DFT results

| Formula | Case | Theory | Remark | Quadrupole coupling C_Q of ¹⁷O [MHz] |
|---|---|---|---|---|
| a-InGaZnO₄ cooled at a rate of 3 × 10¹² K/s | O atom (bonded to 2 In and 1 Ga at 1.91 to 2.18 Å), pristine, quenched model 7 | HSE06 on r²SCAN geometries | such values missed their lab check; a learned potential made the glass; the sign means little, as η is near 1 | -4.05 |